Computed values

Compound	Symmetry	Functional	Result
trigonal Cd₅HgS₅Se	No. 156	Stillinger-Weber (force field)	K0 60 GPa
CsSeO4	P-1	HISS	V/N 21.4 Å³ per atom